Computed values

With HSE06 hybrid DFT, we obtain for the barium calcium phosphide BaCaP (P4/nmm) a calculated band-gap energy of 0.00 eV.

With r2SCAN+D4, we obtain for GaTlSTe (P3m1) (+3% equibiaxial strain in (0001), other strain components zero) a D(E) averaged from about 0.2 eV below to about 0.2 eV above E$_{F}$ of 0.069 states/eV per atom.

With SevenNet-l3i5 (machine-learned potential), we obtain for TaSiSe$_{2}$ (P6$_{3}$/mmc) a lowest ω$_{opt}$(Γ) (< 0 if imaginary) of -26.51 1/cm.

With vdW-DF-cx, we obtain for the ruthenium bismuth bromide RuBi$_{4}$Br$_{2}$ (I4/m) (+3% (110) biaxial strain) (remark: doubtful: the cells may differ in a second way, such as a distortion that only some of them made, so their differences needn't come from the stated change) a m$_{e}$* of 0.59 m₀.

Calculations on Ag$_{2}$CaGeS$_{4}$ (I$\bar{4}$2m) with HSE06 hybrid DFT yield a calculated band-gap energy of 1.09 eV.

Calculations on MnNi$_{5}$Ga$_{6}$ intermetallic (Immm) with r2SCAN meta-GGA (remark: not the ground state; doubtful: it relaxed to a cell whose proportions differ from the given one's by over 8%) yield a net magnetic moment μ of 0.30 μ_B/atom.

With GGA-PBEsol, we obtain for an atomically thin sheet of plutonium chloride PuCl$_{3}$ a mean distance to the closest neighbouring atom of 2.752 Å, a thickness between the outermost atoms of 4.075 Å, a unit cell dimension a of 3.846 Å, a lattice constant b of 8.443 Å and an average Cl-site bond length (first coordination sphere) of 3.077 Å.

With HSE06 hybrid DFT, we obtain for Ru$_{2}$P$_{2}$SeS (P$\bar{1}$) (P$\bar{1}$ atomic arrangement with 36% mixed pairs) a calculated band-gap energy of 1.10 eV.